Calculated properties

compound & symmetry & functional & ΔE$_f$ [eV/atom] \\
\hline
tetragonal Ru$_5$NiAl$_6$ & #123 & PET-OMat-S (machine-learned potential) & -0.65 \\